Simulation summary

rhombohedral Zn2Mg2SrGe2 [R-3m, rhombohedral], Li(Zn) defect, 1 in 8 / PBEsol (remark: doubtful) / density of states within about 0.4 eV of the Fermi level 0.244 states/eV per atom
Hf2ZrNbN4 [R-3m], Pb substituting for Zr, 1 in 4 / MS-PBEl / density of states within about 0.4 eV of the Fermi level 0.327 states/eV per atom
tetragonal MoSc2O6(0 0 1) slab [P42/mnm, tetragonal], 13.9 Å film / HISS / computed smallest direct gap 3.708 eV
cubic TiHf3O8 [P-43m, cubic], F(O) defect (3-fold site), 1 in 16 / HSE06 (remark: doubtful: it includes the strain energy of another functional's geometry) / substitution energy 1.05 eV
BaMgF4, (010) film, about 7 Å thick / PBEsol / electron affinity 1.60 eV
hexagonal CrHfP [P-62m, hexagonal] / PBEsol / density of states within about 0.4 eV of the Fermi level 0.632 states/eV per atom
tetragonal zircon VBiO4 [I41/amd, tetragonal], In(V) defect, 1 in 6 / optB86b-vdW (remark: doubtful: it includes the strain energy of another functional's geometry) / substitution energy 7.55 eV
VTe2 [P-6m2] / HSE06+D3(BJ) / density of states within about 0.4 eV of the Fermi level 0.277 states/eV per atom / spin polarisation near the Fermi level 32.62 % / largest spin moment on one atom 1.640 μB